{"formula": "Co3 Pt5", "sg": "P4/mmm, no. 123", "xc": "MACE-MPA-0 (machine-learned potential)", "GH [GPa]": 101.6, "Hill-averaged Young's modulus [GPa]": 268.2, "C11 [GPa]": 428.1, "C12 [GPa]": 135.6, "C13 [GPa]": 191.9, "C33 [GPa]": 335.9}
{"formula": "ordered LaGa0.5Al2.5", "sg": "Amm2, no. 38", "xc": "DFT (PBEsol)", "GH [GPa]": 40.79, "Hill-averaged Young's modulus [GPa]": 102.1, "VRH Poisson's ratio": 0.251, "longitudinal sound velocity vl (polycrystalline) [km s⁻¹]": 5.135, "vt (polycrystal) [km s⁻¹]": 2.960, "Debye characteristic temperature from elastic data [K]": 351.9}
{"formula": "Pt3Ag5", "sg": "Cmmm", "xc": "SevenNet-l3i5 (machine-learned potential)", "GH [GPa]": 36.70, "Hill-averaged Young's modulus [GPa]": 100.8, "VRH Poisson's ratio": 0.374, "longitudinal sound velocity vl (polycrystalline) [km s⁻¹]": 3.651, "vt (polycrystal) [km s⁻¹]": 1.638, "Debye characteristic temperature from elastic data [K]": 213.7}
{"formula": "RbNaCdTe2", "sg": "Cccm", "xc": "SevenNet-0 (machine-learned potential)", "GH [GPa]": 4.82, "Hill-averaged Young's modulus [GPa]": 12.57, "VRH Poisson's ratio": 0.303, "longitudinal sound velocity vl (polycrystalline) [km s⁻¹]": 2.014, "vt (polycrystal) [km s⁻¹]": 1.071, "Debye characteristic temperature from elastic data [K]": 106.3}
{"formula": "Cl4 Na1 Tl1", "sg": "I4_1/a, no. 88", "xc": "PET-OMAD-S (machine-learned potential)", "GH [GPa]": 3.67, "Hill-averaged Young's modulus [GPa]": 10.28, "C11 [GPa]": 30.68, "C12 [GPa]": 16.68, "C13 [GPa]": 11.27, "C33 [GPa]": 19.45}
{"formula": "Ag1 Hg1 Rb1 Se2", "sg": "I-4m2, no. 119", "xc": "DFT (PBEsol)", "GH [GPa]": 10.34, "Hill-averaged Young's modulus [GPa]": 27.64, "VRH Poisson's ratio": 0.336, "longitudinal sound velocity vl (polycrystalline) [km s⁻¹]": 2.463, "vt (polycrystal) [km s⁻¹]": 1.223, "Debye characteristic temperature from elastic data [K]": 137.1}
{"formula": "Ta3Pd", "sg": "Cmmm", "xc": "EAM (force field)", "remark": "doubtful: it relaxed to a cell whose proportions differ from the given one's by over 8%", "GH [GPa]": 53.15, "Hill-averaged Young's modulus [GPa]": 144.9, "VRH Poisson's ratio": 0.363, "longitudinal sound velocity vl (polycrystalline) [km s⁻¹]": 4.018, "vt (polycrystal) [km s⁻¹]": 1.865, "Debye characteristic temperature from elastic data [K]": 240.2}
{"formula": "Al2 Ni1 Rh1", "sg": "P4/mmm, no. 123", "xc": "SevenNet-0 (machine-learned potential)", "GH [GPa]": 29.40, "Hill-averaged Young's modulus [GPa]": 83.28, "C11 [GPa]": 224.0, "C12 [GPa]": 113.3, "C13 [GPa]": 158.6, "C33 [GPa]": 180.3}
{"formula": "ZIS", "sg": "P-42m, no. 111", "xc": "PET-OMat-S (machine-learned potential)", "GH [GPa]": 21.94, "Hill-averaged Young's modulus [GPa]": 55.82, "C11 [GPa]": 60.00, "C12 [GPa]": 31.84, "C13 [GPa]": 32.46, "C33 [GPa]": 53.85}
{"formula": "Al4 Ga1 In1 P3 Sb3", "sg": "Pm, no. 6", "xc": "PET-MAD-S 1.6 (machine-learned potential)", "GH [GPa]": 33.95, "Hill-averaged Young's modulus [GPa]": 85.93, "maximum zone-centre phonon frequency ω_max of the modelled cell [1/cm]": 421.0, "ΔE_mix vs. Pmm2 GaAl5P3Sb3 and Pmm2 GaIn5P3Sb3 [meV/atom]": 7.345, "VRH Poisson's ratio": 0.266, "Vickers hardness predicted by an empirical model [GPa]": 5.126}
{"formula": "Sc3 Se1 Te1", "sg": "P2_1/m, no. 11", "xc": "SevenNet-0 (machine-learned potential)", "GH [GPa]": 15.88, "Hill-averaged Young's modulus [GPa]": 44.32, "VRH Poisson's ratio": 0.395, "longitudinal sound velocity vl (polycrystalline) [km s⁻¹]": 4.259, "vt (polycrystal) [km s⁻¹]": 1.772, "Debye characteristic temperature from elastic data [K]": 211.7}
{"formula": "Hg2ZnTe3", "sg": "I-4m2", "xc": "DFT (PBEsol)", "GH [GPa]": 16.49, "Hill-averaged Young's modulus [GPa]": 44.03, "C11 [GPa]": 70.27, "C12 [GPa]": 24.98, "C13 [GPa]": 37.89, "C33 [GPa]": 58.00}
{"formula": "As1 Co1 Te1", "sg": "P2_13, no. 198", "xc": "DFT (PBEsol)", "GH [GPa]": 90.51, "Hill-averaged Young's modulus [GPa]": 219.8, "C11 [GPa]": 289.7, "C12 [GPa]": 47.54, "C44 [GPa]": 74.38}
{"formula": "Co2 Cu5", "sg": "I4/mmm, no. 139", "xc": "MEAM (force field)", "GH [GPa]": 57.24, "Hill-averaged Young's modulus [GPa]": 152.6, "C11 [GPa]": 249.9, "C12 [GPa]": 72.62, "C13 [GPa]": 131.4, "C33 [GPa]": 204.6}
{"formula": "Au3 Cu2 In3 Pd1", "sg": "P-62m, no. 189", "xc": "PET-MAD-S 1.6 (machine-learned potential)", "GH [GPa]": 18.68, "Hill-averaged Young's modulus [GPa]": 52.56, "C11 [GPa]": 140.5, "C12 [GPa]": 95.18, "C13 [GPa]": 75.93, "C33 [GPa]": 98.98}
{"formula": "F6 Ni1 Sn2", "sg": "P-3, no. 147", "xc": "SevenNet-0 (machine-learned potential)", "remark": "doubtful: it relaxed to a cell whose proportions differ from the given one's by over 8%", "GH [GPa]": 16.48, "Hill-averaged Young's modulus [GPa]": 42.18, "C11 [GPa]": 72.28, "C12 [GPa]": 28.35, "C13 [GPa]": 15.46, "C33 [GPa]": 40.39}